- tetragonal Ba2InBiO6 (P4/mmm), P4/mmm ordering, 67% unlike pairs: r2SCAN cell volume per atom 15.3 Å3/atom